Simulation summary

Task: estimate the DFT-r2SCAN result for a neutral N-on-P antisite (site 1 of 4) in Al6NP4As (space group Pm) (24-atom cell).
Answer: average outward displacement of the defect's nearest neighbors -0.110 Å and maximum host-atom displacement 0.465 Å